Computed values

1. WRu2Pt4 in C2/m: DFT-r2SCAN real permittivity ε′ at 633 nm -14, imaginary relative permittivity (2nk) at 633 nm 34
2. CaMg4Cu in Pmma: DFT-r2SCAN real permittivity ε′ at 633 nm -21, imaginary relative permittivity (2nk) at 633 nm 16
3. Sr3Pd8In in R3m: DFT-r2SCAN real permittivity ε′ at 633 nm -6.5, imaginary relative permittivity (2nk) at 633 nm 18
4. Ti5Rh4Ir in P4/mmm: DFT-r2SCAN real permittivity ε′ at 633 nm 2.5, imaginary relative permittivity (2nk) at 633 nm 23
5. Ba2LaYSe4 in P2/m: r2SCAN+rVV10 real permittivity ε′ at 633 nm 0.88, imaginary relative permittivity (2nk) at 633 nm 1.6
6. Y6Au2Se3S in C2/m: DFT-r2SCAN real permittivity ε′ at 633 nm -1.4, imaginary relative permittivity (2nk) at 633 nm 9.4
7. Mg2Pd5Ag in Pbam: DFT-r2SCAN real permittivity ε′ at 633 nm -4.1, imaginary relative permittivity (2nk) at 633 nm 17
8. Y4Bi3Te in I4/mmm: r2SCAN+rVV10 real permittivity ε′ at 633 nm 11, imaginary relative permittivity (2nk) at 633 nm 9.6
9. RhZnSn in P4/nmm: DFT-r2SCAN real permittivity ε′ at 633 nm -2.1, imaginary relative permittivity (2nk) at 633 nm 6.9
10. Zr4NiPd in Cmmm: DFT-r2SCAN real permittivity ε′ at 633 nm -6.9, imaginary relative permittivity (2nk) at 633 nm 24
11. La2Au6Ga in P-3m1: DFT-r2SCAN real permittivity ε′ at 633 nm -9.6, imaginary relative permittivity (2nk) at 633 nm 19
12. Nb6Mo5Ir in Immm: DFT-r2SCAN real permittivity ε′ at 633 nm -7.0, imaginary relative permittivity (2nk) at 633 nm 31